First-principles data

Calculations on the (11-20) surface of Ca3MgZrO6 [R-3c] with r²SCAN yield a surface energy σ of 0.99 J/m2.

With r2SCAN+rVV10, we obtain for tetragonal Cd1 Hg4 Se5(1 0 0) surface [I-4m2] a surface energy σ of 0.34 J/m2.

With r²SCAN, we obtain for monoclinic Ga1 Mg8 Se12 Zn3(3 1 2) surface [Cm] a surface energy σ of 0.46 J/m2.

With r²SCAN, we obtain for tetragonal Cd2 Cu1 S4 Zn1(2 1 1) surface [I-42m] a surface energy σ of 0.49 J/m2.

With r²SCAN, we obtain for monoclinic Al1 In1 Se3(0 1 0) surface [Cc] a surface energy σ of 0.36 J/m2.

With r²SCAN, we obtain for monoclinic Cu1 La1 S2(0 1 1) surface [P21/c] a surface energy σ of 0.55 J/m2.

Calculations on tetragonal Cu2 I4 Mg1(1 1 0) surface [I-42m] with r2SCAN+rVV10 yield a surface energy σ of 0.28 J/m2.

With r²SCAN, we obtain for the (150) surface of LiTiTa3N5 [C2] a surface energy σ of 2.31 J/m2.